NbS3-I
functional: r2SCAN
formation energy from the elements: -0.93 eV atom⁻¹

monoclinic FeAsSe (space group P2_1/c, #14)
functional: r2SCAN
formation energy from the elements: -0.24 eV atom⁻¹

Ga7AlAs8 (space group F-43m)
functional: r2SCAN+rVV10
formation energy from the elements: -0.46 eV atom⁻¹

Li4Mg (space group R-3m)
functional: r2SCAN+rVV10
formation energy from the elements: -0.01 eV atom⁻¹